Simulation summary

Mn3Fe9Co4 (space group No. 47), +0.75% uniaxial strain along [001] by DFT-PBE -> average DOS within approximately ±0.4 eV of the Fermi level 0.979 states/eV per atom, spin polarization P close to the Fermi level 15.05 %, largest local spin magnetic moment μ_spin 2.446 μB, total energy per atom referenced to zero strain 0.336 meV atom⁻¹, stress along the uniaxial loading direction (positive for tension) 1.200 GPa